Simulation summary

Q: What does HSE06+D3 give for C6H10Br2HgN2S4 [P-1, triclinic] (at 3 GPa)?
A: The first-shell H bond distance (max.) is 1.093 Å and the relative volume change is -15.77 %.

Q: What does HSE06+D3 give for C20H16Br2 [P-1, triclinic] (at 6 GPa)?
A: The first-shell H bond distance (max.) is 1.082 Å and the relative volume change is -22.55 %.

Task: estimate the r2SCAN+D3(BJ) result for C16H4Cl4N4 [P-1].
Answer: first-shell H bond distance (max.) 1.082 Å

Task: estimate the r2SCAN+D3(BJ) result for C6H10N2O4 [Ibam, orthorhombic] (at 1.5 GPa).
Answer: first-shell H bond distance (max.) 1.081 Å and relative volume change -4.553 %

Task: estimate the r2SCAN+D3(BJ) result for C4H5N3O2 [P1, triclinic] (at 1.5 GPa).
Answer: first-shell H bond distance (max.) 1.087 Å and relative volume change -7.727 %

Q: What does r2SCAN+D3(BJ) give for C3H5N3O4 [Cc] (at 3 GPa)?
A: The first-shell H bond distance (max.) is 1.072 Å and the relative volume change is -10.97 %.

Task: estimate the r2SCAN+D3(BJ) result for C6H12AgN2O8 [P-1].
Answer: first-shell H bond distance (max.) 1.093 Å

Q: What does HSE06+D3 give for C5H4F2OS2 [C2/c] (+1% biaxial strain in the (100) plane)?
A: The first-shell H bond distance (max.) is 1.091 Å.